{"formula": "trigonal ordered AlSe0.625S0.375", "sg": "P3m1", "case": "neutral vacant aluminum site (Va_Al) (site 3 of 8), 48-atom cell, from the pure elements", "xc": "PET-OMat-S+D3(BJ) (machine-learned potential)", "formation energy [eV]": 2.5}
{"formula": "NbMoAs2", "sg": "P-3m1", "case": "neutral As vacancy (site 2 of 2), 32-atom cell, from the pure elements", "xc": "PBE", "remark": "doubtful: it includes the strain energy of another functional's geometry", "formation energy [eV]": 2.9}
{"formula": "4H-germanium", "sg": "P63/mmc", "case": "neutral single vacancy (Va_Ge) (site 2 of 2), 32-atom cell, from the pure elements", "xc": "PBE", "remark": "doubtful", "formation energy [eV]": 2.2}
{"formula": "tetragonal OsAl2", "sg": "I4/mmm", "case": "neutral interstitial oxygen (O_i), under -1.6% of biaxial strain in the (001) plane, 27-atom cell, Os-rich", "xc": "PBEsol", "remark": "doubtful: it includes the strain energy of another functional's geometry", "formation energy [eV]": -1.4}